First-principles data

ZnMgSi2As4 (I-4), uniaxial [110] strain of -1.2% by PW91 → calculated energy band gap 1.19 eV
Ru3Ta (Pm-3m), uniaxial [110] strain of +1.5% by DFT (PBEsol) → average DOS within approximately ±0.2 eV of the Fermi level 1.111 states/eV per atom, avg. Fermi velocity vF 4.807 10⁵ m/s